{"formula": "bare cubic TaN(100), distorted versus amorphous SiO2 with 4.1 OH per nm²", "case": "initial uptake of (benzene)(1,3-cyclohexadiene)ruthenium with no inhibitor, precursor supplied at 10 Pa", "xc": "transition-state theory on optB88-vdW//r2SCAN+rVV10 (no better than guessing on published processes)", "remark": "r2SCAN+rVV10 missed its lab check on sticking probabilities; first steps on ideal surfaces, not a film's selectivity; one patch of a glass that a learned potential made; the limits are for a further step that takes 1 s or no time; the slab has a lower form; this approach missed its lab check on selectivity; uptake on SiO2 may be too low; uptake on TaN(100) may be too high", "lower limit of lg(r_TaN(100)/r_SiO2) at 150 °C": 0.0, "lower limit of lg(r_TaN(100)/r_SiO2) at 250 °C": 0.6, "lower limit of lg(r_TaN(100)/r_SiO2) at 350 °C": 1.3, "upper-bound log10 uptake-rate ratio TaN(100)/SiO2 at 150 °C": 1.1, "upper-bound log10 uptake-rate ratio TaN(100)/SiO2 at 250 °C": 4.5, "upper-bound log10 uptake-rate ratio TaN(100)/SiO2 at 350 °C": 6.9}